formula  space group  case  method  remark  substitutional energy [eV]
hexagonal Sn2RhHf6  P-62m  substitutional scandium on the hafnium site (13-fold site), 1 in 18  r2SCAN  -  -0.23
monoclinic Al2In4NP5  Pm  substitutional cadmium on the aluminum site (site 2 of 2), 1 in 4  PBEsol  -  1.75
tetragonal AlZr2Sc  P4/mmm  substitutional hafnium on the zirconium site, 1 in 16  SevenNet-0 (machine-learned potential)  doubtful: it relaxed to a cell whose proportions differ from the given one's by over 8%  0.11
monoclinic AlGa6As4Sb3  Cm  substitutional selenium on the antimony site (site 3 of 3), 1 in 9  MACE-MPA-0 (machine-learned potential)  -  -0.55
hexagonal YLaO3  P-6m2  substitutional zirconium on the lanthanum site, 1 in 6  PBEsol  -  0.29
cubic Rh3ZrB  Pm-3m  substitutional palladium on the rhodium site, 1 in 24  HSE06  doubtful: it includes the strain energy of another functional's geometry  1.00
L10 VIr  P4/mmm  Al substituting for V, 1 in 16  PBEsol  -  -0.51
orthorhombic Ga3InPAs3  Pmm2  substitutional silicon on the gallium site (next to 3 As and 1 P), 1 in 12  SevenNet-0 (machine-learned potential)  -  0.60